Calculated properties

The reaction OH* + EtOH → OEt* + H2O (surface group's replacement) on hydroxylated wurtzite ZnO(0001) with 5.6 bridging OH/nm² (1.08 nm² surface cell) was studied in ωB97M-V//r2SCAN+rVV10 (remark: not checked against measurements; the polar slab has an unscreened field; the product isn't quite the equation's), where its reaction energy (from the separated reactants to the separated products) equals -0.12 eV, its reaction energy (from the separated reactants to the adsorbed products, before desorption) equals -1.13 eV and its desorption energy of the gaseous product equals 1.02 eV.
Within r2SCAN+rVV10, the reaction OH(surface) + HBr(g) → Br(surface) + H2O(g) on m-HfO2(001) with 7.6 bridging OH nm⁻², after Br substitution of 3.8 OH nm⁻² (1.05 nm² surface cell) (remark: not checked against measurements) is found to have a mean reaction energy (from 1.9 per nm² up to this coverage) of 0.01 eV.
Within DFT-HSE06, a Si atom (bonded to 1 O at 1.68 Å and 2 Si at 2.41 Å; 2.2 Å from the defect's centre; 0.2 Å into the Si from the interface) at an O vacancy with added 2 H (charge +2; 1.4 Å into the amorphous HfO2 from the interface) in a stack of HfO2 film on the Si(001) substrate (remark: one small model of the interface; the passivant doesn't stay bonded at the defect) is found to have an intrinsic-atomic-orbital (IAO) charge of Si (ground state) of 0.56 e.
P diffusion in bulk fcc Rh was studied in DFT-r2SCAN (remark: this method missed its lab check), where its migration barrier of the pair of substitutional P and a vacancy on Rh sites equals 0.74 eV and its migration barrier of the P interstitial or interstitialcy equals 2.13 eV.